DFT results

| crystal | symmetry | system | theory | remark | result |
|---|---|---|---|---|---|
| amorphous SiO₂ with a methylated surface, used as a model of SiOCH, having 2.8 Si-CH₃ and 1.4 OH per square nanometer | - | reaction OH* + EtSH → SEt* + H2O (EtSH = ethanethiol), 1.45 nm² surface unit cell | HSE06-D3(BJ)//r2SCAN+rVV10 | r2SCAN+rVV10 missed its lab check on barriers; one patch of a glass that a learned potential made; the slab may have a lower form | energy barrier with respect to the adsorbed state 1.70 eV; transition-state level, with the zero of energy at the separated reactants 0.99 eV |
| the reaction BHOC(CF3)(CHC(CF3)(O))* → BOC(CF3)(CHC(CF3)(O))* + H* on Ir(211) | - | - | rev-vdW-DF2 | - | B-H bond length in the transition state (breaking bond) 1.26 Å; absolute value of the transition-state imaginary frequency, frozen slab 485 cm-1; Q_ads^TS (Bader, net) -0.16 e; ΔZPE‡ (forward) -0.07 eV |
| Cl in place of one Ti atom 4.2 Å below the Si-terminated C49-TiSi2(021) surface | - | axes a < c < b, Cl relaxes off the site | RPBE on rescaled rev-vdW-DF2 geometries | the same calculation in rev-vdW-DF2 missed its lab check on pure metals; the real surface would probably be partly covered by its own adatoms; reference state: a host atom moved far off its site | E_seg (vs. equivalent site 4.5 Å deep, negative when this site is preferred) 0.77 eV |
| L12 ScIr₃ | - | - | PBEsol + Boltzmann transport with electron-phonon scattering | the same calculation in r2SCAN missed its lab check on Hall coefficients for a constant mean free path | ordinary RH at 295 K (low-field limit, negative if electron-like) 1.38 ×10⁻¹⁰ m³/C; μ_Hall (T = 295 K, e-ph scattering only) 7.4 cm2/V·s |
| H interstitial defect in amorphous InGaZnO₄, cooling rate = 3 K/ps | - | EF = E_CBM, μ = ½E(H₂) | DD-PBE0 | a learned potential made the glass; not checked against measurements | standard deviation of the defect formation energy across sites (q = +1) 0.18 eV; site-to-site standard deviation of the defect formation energy (q = -1, hydride only for q = -1) 0.27 eV |
| surface decomposition of SiClF* to SiCl* + F* on the Si termination of NiSi₂(111) | - | - | harmonic transition-state theory on optB88-vdW//rev-vdW-DF2 | the same calculation in rev-vdW-DF2 missed its lab check on barriers | log10 kf(200 °C) in s⁻¹ 5.5; log10 kf(300 °C) in s⁻¹ 6.8; log10 kf(400 °C) in s⁻¹ 7.6; log10 of the reverse rate coefficient in s⁻¹ per surface site at 300 °C, for unit coverages of the reacting species 5.1 |
| oxidative attack of peracetic acid on the Ge–Si bond of Ge(SiH₃)F₂–SiH₃ (a cluster mimicking SiGe) in aqueous medium | - | reactants plus 3 explicit H2O, etchant conc. 1 M, multistep oxidative route | ωB97M-V/C-PCM//B3LYP-D4 | this method missed its lab check | G(reactant complex) − G(separated reactants) at 25 °C 22.2 kJ/mol; first transition-state free energy with respect to infinitely separated reactants (silicon–oxygen bond formation and hydrogen transfer, 25 °C) 57.1 kJ/mol; free energy at 25 °C of the 1st intermediate, before bond scission, taking the separated reactants as zero 42.8 kJ/mol; Gibbs free energy of the second intermediate (bond cleaved, nothing in its place) relative to the separated reactants at 25 °C 43.8 kJ/mol; Gibbs energy of the third transition state relative to the separated reactants (Ge-O forms, O-O breaks and H transfer, 25 °C) 70.8 kJ/mol; G_rel of the product complex (25 °C, reference: infinitely separated reactants) -433.1 kJ/mol |
| the reaction W(CO)4* → W(CO)3* + CO* on Si-terminated tetragonal WSi2(112) | - | - | r2SCAN+rVV10//rev-vdW-DF2 | the same calculation in rev-vdW-DF2 missed its lab check; no saddle, as the path falls straight to the products | E_max(proposed path) − E(adsorbed reactant) 0.29 eV |
| B2 RuAl | Pm-3m | Ir on Ru's site | r2SCAN meta-GGA | not checked against measurements | V_rel 0.1 Å^3; biaxial strain coefficient of the formation energy, (001) plane, tensile strain positive -1 meV/%; strain derivative of the defect formation energy under uniaxial tension along [100] 0 meV/% |
| amorphous In-Ga-Zn oxide (In:Ga:Zn = 4:2:3) | - | O atom (bonded to 1 In, 1 Ga and 1 Zn; 3.92 Å from the defect) at an O vacancy (charge 0; the missing O was bonded to 2 In, 1 Ga and 1 Zn; nearest metals In at 1.7 Å, Zn at 1.9 Å, In at 2.5 Å, Ga at 2.6 Å and Zn at 3.5 Å) | r2SCAN meta-GGA | not checked against measurements; a learned potential made the glass; it may ionize in a larger cell; with the core hole its sign may differ | initial-state O 1s binding energy relative to the average for oxygen in the defect-free film -0.07 eV; change in the atom's initial-state O 1s binding energy on introducing the defect -0.02 eV |
| hydroxylated monoclinic-phase HfO₂(1̄11) with 2.3 terminal OH/nm² and 2.3 bridging OH/nm², after adsorbing 1.5 HF/nm² | - | surface unit cell of 1.31 nm² | r2SCAN+rVV10 | - | ΔE_vac vs. the unmodified surface (referenced to the potential deep in the slab) -0.28 eV |
| gas-phase ligand-exchange reaction WOCl₄ + AlH₃ → WH(O)Cl₃ + AlH₂Cl | - | - | ωB97X-D3(BJ) (ωB97X-V for some structures) | - | singlet TS entropy with respect to the isolated reactants (step 2 of 2, 298 K, 1 bar) -145.6 J/(mol K); zero-point vibrational energy (ZPVE) of the transition state relative to the separated reactants for singlet step 2 of 2 11.5 kJ/mol |
| NiSi | Pnma | MnP-type structure, axes b < a < c, in compression along [001], other stresses relaxed | r2SCAN meta-GGA | - | relative volume change at 10% compressive strain -3.4 % |
| ZrO₂ in the monoclinic P21/c phase with cation-site fractions of 6.25% Gd and 6.25% Ga and a compensating O-site vacancy fraction of 3.12% | - | unstressed, disorder represented by a single Zr₂₈Gd₂Ga₂O₆₂ quasirandom cell | r2SCAN+rVV10 | - | mean static k value at fixed strain 20.3; smallest principal static relative permittivity, strain-clamped 17.3; middle principal static relative permittivity at fixed strain 21.1; highest principal component of the static clamped-strain permittivity 22.5 |
| clean tungsten (110) surface | - | reaction C6H13S* + H2O → HexSH + OH* at a full inhibitor layer of hexanethiol (bound by HexSH → C6H13S* + ½ H2; 6.1 per nm²), lateral cell area 1.48 nm², under 10 Pa of gas | transition-state theory on optB88-vdW//r2SCAN+rVV10 | r2SCAN+rVV10 missed its lab check on layers' densities and losses; a higher saddle may lie on the way; an unconfirmed saddle; includes a rearrangement of the surface; the loss may only thin the layer; the reference surface relaxed to a lower form; the saddle may be that of another motion; with estimated vibrations | log10 of net reaction events per site per second at 150 °C, disregarding competing reactions -19.4; log10 of net reaction events per site per second at 250 °C, disregarding competing reactions -14.2; log10 of net reaction events per site per second at 350 °C, disregarding competing reactions -10.7; log10 of net reaction events per site per second at 450 °C, disregarding competing reactions -8.2 |
| an isolated pair of neutral Be and Sr atoms | - | lowest electronic state found | scalar-relativistic r2SCAN | - | E_HOMO at R = 0.1 Å -3.90 eV; E_HOMO at R = 0.125 Å -3.86 eV; E_HOMO at R = 0.15 Å -3.84 eV; E_HOMO at R = 0.2 Å -3.88 eV; E_HOMO at R = 0.25 Å -3.96 eV; E_HOMO at R = 0.3 Å -3.54 eV |